{"compound": "simulated (HF)2(HCl)(H2S)(NH2F)", "method": "counterpoise-corrected MP2/CBS with CCSD(T) correction for pairs", "non-pairwise share of the interaction [%]": 32.2, "binding energy of the most weakly bound molecule [kJ mol⁻¹]": 25.9}
{"compound": "simulated (HF)2(HCl)2(HBr)", "method": "counterpoise-corrected MP2/CBS with CCSD(T) correction for pairs", "non-pairwise share of the interaction [%]": 37.8, "binding energy of the most weakly bound molecule [kJ mol⁻¹]": 28.3}